Simulation summary

Within HSE06+SOC, monoclinic Sc<sub>2</sub>CaSe<sub>4</sub> [P2/m] is found to have a σ/τ (undoped, best-conducting axis, 900 K) of 0.0011 ×10¹⁸ per Ω m s, an undoped σ/τ along the second-best conducting axis at 900 K of 0.00098 ×10¹⁸ per Ω m s and a σ/τ (no doping, third principal direction, T = 900 K) of 0.00044 ×10¹⁸ per Ω m s.

Within DFT-r2SCAN, orthorhombic SnCaBa [Pnma] (at 600 K) is found to have a Λ<sub>median</sub> of heat-carrying phonons of 14 nm, a median group velocity v<sub>g</sub> of the heat carriers of 1.8 km/s and a τ<sub>median</sub> of heat-conducting phonons of 7.1 ps.

orthorhombic ZnPdY [Pnma] was studied in DFT-r2SCAN, where its critical temperature T<sub>c</sub> (Coulomb pseudopotential μ* = 0.10) equals 0.36 K and its critical temperature T<sub>c</sub> (Coulomb pseudopotential μ* = 0.16) equals 0.00 K.

Within DFT-r2SCAN, tetragonal RhMgSr<sub>2</sub>O<sub>6</sub> [I4/m] (at 300 K) is found to have a Λ<sub>median</sub> of heat-carrying phonons of 2.4 nm, a median group velocity v<sub>g</sub> of the heat carriers of 2.6 km/s and a τ<sub>median</sub> of heat-conducting phonons of 1.3 ps.